Calculated properties

crystal; space group; method; incompressibility [GPa]
Ag3TeSe4; Pmn21; DFT (PBEsol); 48
InAl3Br12; C2; PET-OMat-S+D3(BJ) (machine-learned potential); 17